Computed values

We ran GGA-PBEsol on Pd5CdAs (space group P4/mmm) (r2SCAN structure) and found that its product ρλ of resistivity and mean free path (constant mean free path, along a) is 16.5 ×10⁻¹⁶ Ω m², its product ρλ of resistivity and mean free path (constant mean free path, along c) is 12.2 ×10⁻¹⁶ Ω m² and its product ρλ of resistivity and mean free path (constant mean free path, from the conductivity's mean over directions) is 14.8 ×10⁻¹⁶ Ω m².

When gaseous MoHF (name: fluorohydridomolybdenum) is calculated with ωB97X-D3(BJ), the zero-point energy is 0.185 eV.